DFT results

RbHgInI2 (space group C2/m, monoclinic) | r2SCAN+rVV10 | principal component of the electric field gradient at the mercury site 5.49 ×10²¹ V/m² | asymmetry parameter η of the Hg EFG tensor 0.01
YNiPt (space group Imma, orthorhombic) | DFT-r2SCAN | principal component of the electric field gradient at the platinum site -26.3 ×10²¹ V/m² | asymmetry parameter η of the Pt EFG tensor 0.26